Simulation summary

An isolated sheet of ZrMoSe₂Te₂ (space group Pm) (1 layer) was studied in rev-vdW-DF2, where its electron work function equals 4.99 eV.

a (11-20)-oriented NbVC surface (space group P3m1) (4.5 Å film) was studied in GGA-PBEsol, where its electron work function equals 3.58 eV.

Within GGA-PBE, a (1 0 0)-oriented ordered PtGe₀.₅Si₀.₅ surface (space group Pmma) (5.0 Å film) is found to have an electron work function of 4.75 eV.

Within GGA-PBEsol, an isolated sheet of TiSSe (space group P3m1) (5 layers) (remark: doubtful) is found to have an electron work function of 5.49 eV.

Within GGA-PBE, a neutral V(Te) center (next to 3 Sc) in a sheet of BiSc₃Se₂Te₃S (20-atom cell) (remark: doubtful) is found to have an electron work function of 4.57 eV.

Within GGA-PBEsol, a (0 1 0)-oriented PtPdGe₂ surface (space group Pmn2₁) (11.4 Å film) is found to have an electron work function of 4.70 eV.

The (110) surface of MnCuZn2 (space group P4/mmm) (5.8 Å film) was studied in GGA-PBE, where its electron work function equals 4.31 eV.

Within r²SCAN, an isolated sheet of Ga₂AsI (space group Cm) (2 layers) (remark: doubtful) is found to have an electron work function of 4.41 eV.